First-principles data

HSE06 hybrid DFT run on beta-MoSi2 [P6_222, hexagonal], O_{Si} (remark: this charge state isn't settled) finished: nearest-neighbour O–Si distance, charge state -2 = 1.66 Å, displacement of O from the lattice site in charge state -2 = 1.09 Å, nearest-neighbour O–Si distance, charge state -4 = 1.74 Å, displacement of O from the lattice site in charge state -4 = 1.04 Å
a collision-limit estimate on ωB97M-V//PBE0-D3(BJ) run on gas-phase reaction ScCp2(CF3) → ScCp2 + CF3 (remark: not checked against measurements) finished: upper limit of log10 k∞ (k∞ in s⁻¹) at 200 °C = -17.0, upper limit of log10 k∞ (k∞ in s⁻¹) at 300 °C = -10.8, upper limit of log10 k∞ (k∞ in s⁻¹) at 400 °C = -6.4
HISS run on V_O defect in the interface region of a-HfO2 on a-InGa3Zn2O8, site in the amorphous InGa3Zn2O8 film, 6.3 Å off interface 1, bonds to 2 gallium and 1 indium (remark: one site in one model; shallow levels aren't counted; a nearby site is lower; a lower state of another sort isn't counted; a lower structure may be missing) finished: stable charge state at the a-InGa3Zn2O8 VBM = 2 e, stable charge state with the Fermi level at the conduction band minimum of a-InGa3Zn2O8 = 0.00 e
rev-vdW-DF2//r2SCAN+rVV10 run on clean AlN(000-1)-(2×2) surface with Al adatoms, reaction H2(g) → H* + H* (dissociative adsorption; H goes to the Al adatom and H to the N rest atom) at an adatom and the nearest rest atom (bare Al and bare N), 1.00 nm² surface cell (remark: r2SCAN+rVV10 missed its lab check on barriers) finished: E_a from the adsorbed state = 0.31 eV, E_TS relative to separated reactants = 0.19 eV, backward reaction barrier = 2.59 eV
transition-state theory on optB88-vdW//r2SCAN+rVV10 run on β-Si3N4(0001) with 6.0 × 10¹⁴ cm⁻² OH and 6.0 × 10¹⁴ cm⁻² NH, reaction O-H* + HfCp(OMe)3 → O-Hf(OMe)3* + CpH (HfCp(OMe)3 = (cyclopentadienyl)trimethoxohafnium), 1.50 nm² supercell, gas pressure 10 Pa (remark: r2SCAN+rVV10 missed its lab check on sticking probabilities; a higher saddle may lie on the way; the slab has a lower form; with estimated vibrations) finished: log10 of net reaction events per site per second at 150 °C, disregarding competing reactions = -0.6, log10 of net reaction events per site per second at 250 °C, disregarding competing reactions = -1.4, log10 of net reaction events per site per second at 350 °C, disregarding competing reactions = -2.0, log10 of net reaction events per site per second at 450 °C, disregarding competing reactions = -2.3
r2SCAN meta-GGA run on amorphous 4:2:3 indium-gallium-zinc oxide, O atom (bonded to 2 In, 1 Ga and 1 Zn; 3.30 Å from the defect) at an O vacancy holding two H (charge +2; as one H on metal and a hydroxyl; the missing O was bonded to 4 In; nearest metals In at 2.1 Å, In at 2.3 Å, In at 2.6 Å, In at 2.6 Å and In at 3.3 Å) (remark: such values missed their lab check; a learned potential made the glass) finished: ¹⁷O C_Q = -3.45 MHz, quadrupolar asymmetry parameter η_Q = 0.09
r2SCAN+rVV10 run on clean NiSi(010) surface (indexed in Pnma with b as the shortest axis), surface Si atom (bonded to 4 Ni and Si, and to F of the adsorbate; 0.1 Å above the adsorbate-free surface's top heavy atom) beside reacted CF3 (split into CF2 (on Si) and F (on Si)), surface coverage 0.89 nm⁻² (remark: the thin slab distorts; the surface is metastable, as it has a lower form; other products may be lower) finished: shortest Si–Ni bond length = 2.27 Å, longest Si-Ni bond distance = 2.36 Å, Si-Si bond distance = 2.59 Å, Si(surface)-F(adsorbate) bond distance = 1.61 Å
CCSD(T)//PBE0-D3(BJ) run on gas-phase reaction ZrCl3(NHiPr) → ZrHCl3 + HN=CMe2 (remark: not checked against measurements; the saddle lies below the separated products) finished: one-step enthalpic barrier at 298 K = 151.6 kJ mol⁻¹